Calculated properties

Ni8In2P (space group P4/mmm), As substituting for P, 1 in 4; HSE06; density of states N(E) averaged over approximately E$_{F}$ ± 0.4 eV: 0.378 states/eV per atom